Pt(MeCp)Me3 adsorbed on bare GaN(10-10), molecular adsorption, coverage 1.01 nm⁻²; r2SCAN+rVV10 (remark: partly dissociated, with a bond stretched by over 18%; at best metastable, as a reacted form is lower in r2SCAN+rVV10); closest bonding distance of adsorbate Pt to surface N: 2.39 Å; closest bonding distance of adsorbate C to surface Ga: 2.08 Å; largest adsorption-induced change in Pt-C bond length: 1.981 Å; largest change in C–C bond distance upon adsorption: 0.051 Å; largest adsorption-induced change in C-H bond length: 0.013 Å